Calculated properties

Crystal  Space group  Case  Theory  Result
Co₂NiSi₆  Cmmm  -  PBEsol  density of states within about 0.4 eV of the Fermi level 0.260 states/eV per atom; energy relative to the I4/mmm order -3.165 meV/atom
Bi7AsSe4  P3m1  +3% shear strain between [1-100] and [0001]  PBE+D3(BJ)  density of states within about 0.4 eV of the Fermi level 0.389 states/eV per atom; shear stress 0.481 GPa
TaW₃C₂  P6₃/mmc  under 4 GPa pressure  PBEsol  density of states within about 0.4 eV of the Fermi level 0.660 states/eV per atom
Nb₃CS₂  P3̄m1  -  PBE  density of states within about 0.4 eV of the Fermi level 0.710 states/eV per atom
Sc₄Mn₇Al  P3̄m1  -3% [112̄0] uniaxial strain, lateral dimensions fixed  PBEsol  density of states within about 0.4 eV of the Fermi level 1.064 states/eV per atom; energy relative to the unstrained cell 10.16 meV/atom; uniaxial stress, positive in tension -7.944 GPa
WMo₇N₈  Cm  -  PBE  density of states within about 0.4 eV of the Fermi level 0.407 states/eV per atom
WMoAl₁₀  P312  -  r2SCAN  density of states within about 0.4 eV of the Fermi level 0.175 states/eV per atom
Ti₂NbVS₈  Pmmm  +4.5% [010]/[100] shear strain  PBE  density of states within about 0.4 eV of the Fermi level 0.474 states/eV per atom; spin polarisation near the Fermi level 31.02 %; largest spin moment on one atom 0.849 μB; energy relative to the unstrained cell 6.182 meV/atom; shear stress 2.253 GPa